[harmonic transition-state theory on rev-vdW-DF2] reaction Hf(cyclo[CCHCHCHCH])(NH)Cl* → Hf(cyclo[CCHCHCHCH])Cl* + NH* on Hf/N-terminated HfN(100) (remark: this method missed its lab check on barriers): log10 of the forward rate constant in s⁻¹ (200 °C) = -9.8, log10 of the forward rate constant in s⁻¹ (300 °C) = -5.8, log10 of the forward rate constant in s⁻¹ (400 °C) = -3.0, log10 of the backward rate constant in s⁻¹ (300 °C, per site at unit coverages) = 8.6
[CCSD(T)//ωB97X-D3(BJ)] the gas-phase dissociative electron attachment e⁻ + BMe2(acac) → BMe2⁻ + acac, acac: acetylacetonato (remark: not checked against measurements): thermochemical threshold energy at 0 K = 5.48 eV